Computed values

The (110) facet of TiNb2Mo (Fm-3m, #225) (4.5 Å film) was studied in optB88-vdW, where its theoretical band gap equals 0.0 eV.
Within r2SCAN meta-GGA, the (010) facet of AuSn3Sb (P2_1/c, #14) (8.9 Å film) is found to have a mean distance to the nearest neighbour of 2.797 Å, a distance between the film's outermost nuclei of 7.907 Å and a shortest distance between two atoms of 2.713 Å.